Task: estimate the PET-OMat-S (machine-learned potential) result for IrRh2Co5 [C2221].
Answer: transverse acoustic velocity v$_T$ in polycrystalline form 2.941 km/s and θ$_D$ from the mean sound velocity 416.2 K

Q: What does PET-OMat-S (machine-learned potential) give for Mn$_4$InCo$_7$Si$_4$ [#71] (small pair separation)?
A: The pair interaction energy (negative = attractive) is -0.554 eV.

Task: estimate the PET-OMat-S (machine-learned potential) result for ScFeIrRh [#216].
Answer: G$_{VRH}$ 64.40 GPa, Hill-averaged Young's modulus 171.9 GPa, elastic constant C$_{11}$ 240.2 GPa, elastic constant C$_{12}$ 140.0 GPa, elastic constant C$_{44}$ 76.19 GPa and ν (Hill average) 0.335

Q: What does DFT-HSE06 give for Ga$_3$NP$_2$ (100) [#119] (5.5 Å thick)?
A: The electron affinity (EA) is 4.44 eV.

Q: What does r²SCAN-L give for ordered Sc$_2$Sn$_{0.25}$Ge$_{0.75}$Se [#166] (remark: doubtful: it includes the strain energy of another functional's geometry)?
A: The ΔH$_{mix}$ relative to Sc$_2$GeSe (R$\bar{3}$m) and Sc$_2$SnSe (R$\bar{3}$m) is 5.245 meV per atom.

Q: What does DFT-r2SCAN give for ScAuZnIn [#216]?
A: The formation energy from the elements is -0.51 eV per atom.

Task: estimate the DFT-HSE06 result for the (110) surface of BaMgH4 [Cmcm] (3.9 Å film).
Answer: electron affinity (EA) 1.37 eV

Q: What does PET-OMat-S (machine-learned potential) give for V$_2$CuAu$_3$ [#6]?
A: The θ$_D$ from the mean sound velocity is 228.2 K.

Task: estimate the DFT (LDA) result for V$_5$Ir (010) [#65] (12.5 Å thick).
Answer: work function 4.44 eV

Q: What does WC give for Zn$_2$GeSi$_2$O$_8$ [#2]?
A: The theoretical maximum bandgap in the neighbourhood of the Fermi energy is 2.298 eV and the theoretical energy gap between occupied and unoccupied states is 2.298 eV.

Q: What does PET-MAD-S 1.6 (machine-learned potential) give for Hg5S2Se2Te [I-4m2]?
A: The bulk modulus B is 47 GPa.

Q: What does DFT-HSE06 give for the Mn$_{Pd}$ defect in A15 V$_3$Pd [#223] (1 of 8 replaced)?
A: The substitution energy is 1.08 eV.

Q: What does r²SCAN+SOC give for Au$_3$Cu$_7$ [#2]?
A: The electronic density of states near the Fermi level (within about 0.4 eV) is 0.278 states/eV per atom.

Task: estimate the r²SCAN+SOC result for Sb substituting for Bi in a sheet of Pd5BiSe2 (1 in 4) (remark: doubtful: it includes the strain energy of another functional's geometry).
Answer: substitution energy -0.80 eV

Q: What does PET-OMAD-S (machine-learned potential) give for a neutral Ir vacancy in TaMoIr2 [P4/mmm] (32-atom cell, from the pure elements)?
A: The formation energy is 3.47 eV.

Task: estimate the N12 result for Cd$_6$Se$_5$Te (10$\bar{1}$0) [#157] (19.6 Å thick).
Answer: theoretical band gap 1.02 eV

Task: estimate the DFT-r2SCAN result for the (10-11) surface of ScFe6Ge6 [P6/mmm] (11.3 Å film) (remark: not the ground state).
Answer: electronic density of states near the Fermi level (within about 0.2 eV) 0.503 states/eV per atom, DOS spin polarization near E$_F$ -19.56 % and highest spin moment of any atom 2.853 Bohr magnetons

Task: estimate the DFT-HSE06 result for the neutral Ga$_{i}$ defect in ordered GaP$_{0.5}$Sb$_{0.5}$ [#1] (24-atom simulation cell).
Answer: theoretical maximum bandgap in the neighbourhood of the Fermi energy 0.427 eV and theoretical energy gap between occupied and unoccupied states 0.000 eV

Q: What does HSE12s give for the (110) surface of MgZrPtAg [F-43m] (7.0 Å film)?
A: The work function is 3.92 eV.

Q: What does TM give for C1b MnPtSn?
A: The magnetic moment per atom is 1.24 μB/atom.
Experimentally, it has a saturation moment per atom of 1.17 μB (C1b).

Q: What does mTASK give for a 2D form of Si$_2$Se [#63] (3-layer slab)?
A: The electron affinity (EA) is 4.07 eV.

Q: What does DFT-HSE06 give for YSc$_2$Te$_4$ [#12]?
A: The theoretical band gap is 0.00 eV.

Q: What does rev-vdW-DF2 give for a 2D form of Hf$_2$ZrS$_3$Se$_3$ [#157] (2-layer slab)?
A: The hole effective mass (harmonic mean over directions) is 0.209 m0.

Task: estimate the GFN1-xTB (tight binding) result for BeCu$_2$Cl$_4$ [#121] (remark: doubtful).
Answer: hole effective mass (harmonic mean over directions) 4.201 m0

Task: estimate the EAM (force field) result for Pt$_5$Al [#12] (remark: without LO-TO splitting).
Answer: ω$_{max}$(Γ) 285 1/cm

Q: What does DFT-HSE06 give for Ba$_3$IrO$_7$ [#127]?
A: The highest spin moment of any atom is 0.453 Bohr magnetons.

Q: What does HLE17 give for the Fe$_{Ta}$ defect in Ta$_2$O$_5$ [#65] (1 of 8 replaced)?
A: The theoretical energy gap between occupied and unoccupied states is 0.000 eV.

Task: estimate the DFT-PBEsol result for Si substituting for N in ZnN2O6 [Pa-3] (1 in 8).
Answer: substitution energy -3.56 eV

Q: What does DFT-HSE06 give for Ir$_{14}$PtAl$_3$ [#65] (middle pair) (remark: doubtful: it includes the strain energy of another functional's geometry)?
A: The pair interaction energy (negative = attractive) is -0.060 eV.

Q: What does HSE06+D3(BJ) give for the Ge$_{Ti}$ defect in 1T-TiS$_2$ (1 of 9 replaced) (remark: doubtful: it includes the strain energy of another functional's geometry)?
A: The substitution energy is 4.15 eV.

Q: What does r²SCAN+rVV10 give for Pb substituting for Hg in stannite Cu2HgSiTe4 [I-42m] (1 in 4)?
A: The total spin moment m$_s$ of the cell is 0.000 Bohr magnetons and the highest spin moment of any atom is 0.000 Bohr magnetons.

Task: estimate the DFT-r2SCAN result for the neutral V$_{Rb}$ defect in Rb$_2$CrH$_5$ [#123] (32-atom simulation cell) (remark: not the ground state).
Answer: total spin moment m$_s$ of the cell 11 Bohr magnetons and highest spin moment of any atom 2.211 Bohr magnetons